DFT results

| crystal | symmetry | functional | average Zr-site bond length (12 nearest neighbors) [Å] |
|---|---|---|---|
| Zr8Si7Ge | C2/m | PBEsol | 2.974 |